Computed values

* ZrRuCuZn (Pmmm): HSE06 (remark: without LO-TO splitting) highest optical phonon frequency at Γ 225 cm-1
* TaVGe (P4/nmm): PET-OMAD-S (machine-learned potential) (remark: without LO-TO splitting) highest optical phonon frequency at Γ 315 cm-1